Calculated properties

1. rhombohedral Pd3S2 [R32, #155], (10-11) face, film thickness 4.4 Å: DFT (PBEsol) vacuum work function 4.9 eV
2. monoclinic Al3Cu8 [C2/m, #12], (100) face, film thickness 11.9 Å: vdW-DF3-opt2 vacuum work function 4.7 eV
3. trigonal SnTe2 (tin ditelluride) [P-3m1, #164], (10-10) face, film thickness 11.1 Å: HSE06 hybrid DFT vacuum work function 4.7 eV
4. monoclinic AlAu3In [P2_1/m, #11], (100) face, film thickness 10.8 Å: DFT-LDA (remark: doubtful: the cells may differ in a second way, such as a distortion that only some of them made, so their differences needn't come from the stated change) vacuum work function 4.5 eV